Calculated properties

When Ag2PbBr4 (C2/m) (+0.75% biaxial strain in the (010) plane) is calculated with RS-DDH, the theoretical direct gap Eg,dir is 4.234 eV.
We ran MVS on B12AsP (R3m, No. 160) (remark: doubtful) and found that its harmonic average of the effective mass of holes over crystal directions is 0.630 m0.
When RbWF6 (R-3) is calculated with r2SCAN+SOC (remark: doubtful: the cells may be in different spin or electronic states, so their differences needn't come from the stated change), the density of states N(E) averaged over approximately EF ± 0.2 eV is 1.347 states/eV per atom.
When La4N3 (Pm-3m, No. 221) is calculated with HSE06, the ν (Hill average) is 0.250, the longitudinal sound velocity vl (polycrystalline) is 5.329 km s⁻¹, the polycrystalline transverse sound velocity is 3.078 km s⁻¹ and the Debye temperature from elastic constants is 369.9 K.
When CuRh2Nb (P4/mmm, No. 123) is calculated with OFR2, the E_form is -0.39 eV per atom.
We ran MS2 on RhV (Pm-3m, No. 221) and found that its E_form is -0.27 eV per atom.
When SnAg2 (C2/c, No. 15) is calculated with PBEsol, the electron-phonon resistivity at 300 K is 15.6 μΩ·cm.
When AlVZr2N2 (Imm2, No. 44) is calculated with PBEsol (remark: without LO-TO splitting), the ω_max(Γ) is 694 cm^-1.
When AuAsS (Pnma, No. 62) is calculated with PBEsol, the E_form is 0.05 eV per atom.
When MnCr2 (Cmcm, No. 63) is calculated with PBEsol+DMFT, the largest paramagnetic-state d-shell local moment at long times is 0.424 Bohr magnetons, the largest unscreened (instantaneous) d-shell local moment is 2.011 Bohr magnetons and the quasiparticle mass enhancement is 1.389.
When Zn2KBO3Cl2 (R32, No. 155) ((0001)-plane biaxial strain: -0.75%) is calculated with SevenNet-l3i5 (machine-learned potential), the volume per atom is 21.6 A^3/atom.
When CuH4WNS4 (I-4, No. 82) is calculated with SCAN+rVV10, the electron effective mass is 2.30 m0.